Computed values

optB86b-vdW predicts that an antiparallel bilayer of CdCl2 on ZrSe2 in AbC CbA stacking (sites lettered from the bottom, anions in capitals, strained to a common lattice) (remark: not checked against measurements; sensitive to the choice of valence shells) has an energy measured from that of the AbC AcB stacking sequence of 67.38 meV per unit cell and a vdW gap d_vdW (atomic plane to atomic plane) of 3.622 Å.
HSE06-D3(BJ) on r2SCAN+rVV10 geometries gives an antiparallel bilayer of MgCl2 on PtS2 with AbC CbA stacking (anion positions in capital letters, lowest plane first, strained to remove the lattice mismatch) (remark: not checked against measurements; sensitive to the layer spacing, which this method didn't relax) an energy measured from that of the AbC AcB stacking sequence of 82.35 meV per unit cell.
DFT-LDA predicts that a bilayer of BiTeCl (Cl-Bi-Te from the bottom) on BiTeCl (Te-Bi-Cl from the bottom) midway between AbC AcB and AbC BaC stacking (stacking sequence read from the bottom up, capital letters denote anions) (remark: not checked against measurements) has an energy measured from that of the AbC AcB stacking sequence of 24.08 meV per unit cell and a vdW gap d_vdW (atomic plane to atomic plane) of 2.743 Å.
DFT-LDA gives a HfSe2-supported HfSSe layer (Se-Hf-S bottom to top) in the registry halfway between AbC AcB and AbC BaC (anion positions in capital letters, lowest plane first, strained to remove the lattice mismatch) (remark: not checked against measurements; rough, as the gap is nearly or fully closed) an energy measured from that of the AbC AcB stacking sequence of 14.62 meV per unit cell, a vdW gap d_vdW (atomic plane to atomic plane) of 3.065 Å and a change in electrostatic potential from the bottom vacuum to the top vacuum of 59.5 mV.